First-principles data

Calculations on the PCl + H⁻ channel of DEA to gaseous PHCl with B2GP-PLYP-D3(BJ)//ωB97X-D3(BJ) (remark: not checked against measurements) yield a thermochemical reaction threshold ΔE(0 K) of 2.45 eV.
With r²SCAN with semicore states, we obtain for an In atom (bonded to 5 O at 2.04 to 2.31 Å) in melt-quenched amorphous InGaZnO4 (quench rate 3 K/ps) (non-defective cell, melt-quench realization 7) (remark: such values missed their lab check, which had only other elements; a learned potential made the glass) a ¹¹⁵In C_Q of 314 MHz.
With r²SCAN+rVV10, we obtain for one W atom on suspended single-layer 1T-PtS2 with a closest-spaced pair of V_S, one per face (at its landing site) (remark: this method missed its lab check) an out-of-plane distance from the center plane of the sheet of 0.40 Å.
With CCSD(T)//ωB97X-D3(BJ), we obtain for gaseous InH(OH2) (name: aquahydridoindium) (remark: not checked against measurements) a VIE of 7.70 eV, an adiabatic ionisation potential (AIP) of 7.25 eV, an adiabatic electron affinity for forming the anion as weakly bound fragments of 0.44 eV and a vertical detachment energy (VDE) of the anion as a loosely bound fragment complex of 0.66 eV.
Calculations on Co at the coincidence interface of Ru(0001) with N-terminated TiN(111) (one solute atom per 1.01 nm², matched at 16:13 surface cells, rotated by 13.9°, TiN strained by 0.3% and 0.3%) with GGA-PBEsol (remark: not checked against measurements; an idealized interface, with no sites tried inside the TiN) yield an energy change on moving the solute from a substitutional site in bulk Ru to the most stable segregation site of -0.21 eV.
With RPBE//rev-vdW-DF2, we obtain for the reaction Ta((CH3)3CN)(N(CH3)2)(NH)* → Ta((CH3)3CN)(HN(CH3)2)N* on N-terminated ε-TaN(10-11) (remark: this method puts whole depositions too far uphill) a reaction energy E_rxn, non-interacting separate adsorbates of 0.66 eV.
Calculations on an H atom (neighbours In at 1.82 Å (which has 5 O), In at 2.03 Å (5 O), Ga at 2.15 Å (4 O); nearest O at 2.24 and 2.32 Å) at interstitial H (charge -1; as H on metal; nearest metals In at 1.8 Å, In at 2.0 Å, Ga at 2.1 Å, In at 2.6 Å and In at 3.5 Å) in amorphous 4:2:3 indium-gallium-zinc oxide with r²SCAN (remark: such values missed their lab check, which had only other elements; a learned potential made the glass; usually not the lowest form at this charge) yield a nuclear quadrupole coupling constant C_Q of ²H of 0.042 MHz and a η (EFG) of 0.62.
With HSE06 at r²SCAN's lattice, we obtain for substitutional Si on the Ga site (SiGa) in monoclinic Ga2O3 (charge +1, at a 4-fold site of Ga, Cs symmetry, local vibrational mode: the highest of 4, mainly a stretch of O-Si) (remark: its lab check passed, but had no case like this) a ν_harm of 901 1/cm.